First-principles data

PBEsol gives La2YCu3O6 [C2/m, monoclinic] a static dielectric constant of 12.3.
LDA predicts that Cs2HgTe2 [I4/mmm, tetragonal] has a volume of 49.7 Å³ per atom.
PBEsol+DMFT gives PdAuO2 [R-3m] (remark: doubtful: the result may have an error that comes from the set-up or the analysis) a mass enhancement of the quasiparticles of 1.029.
HSE06 gives CaPd2Sn [R-3m, rhombohedral] (remark: without LO-TO splitting) a highest zone-center phonon of 216 cm⁻¹.
PBEsol gives Zr4SiC2P [P-6m2] a phonon-limited resistivity at 300 K of 39.2 μΩ cm.
r2SCAN+D3(BJ)+SOC predicts that Sc3HfZr2P6 [C2/m, monoclinic] (remark: doubtful: it includes the strain energy of another functional's geometry) has a formation energy of -1.66 eV per atom.
HISS predicts that W [Cccm, orthorhombic] has a density of states within about 0.2 eV of the Fermi level of 0.681 states/eV per atom.
revTPSS predicts that cubic Laves phase TiCr2 (+3% isotropic strain within the (001) plane) has a density of states within about 0.2 eV of the Fermi level of 0.572 states/eV per atom, an energy relative to the unstrained cell of 18.67 meV/atom and a mean in-plane stress, positive in tension of 7.748 GPa.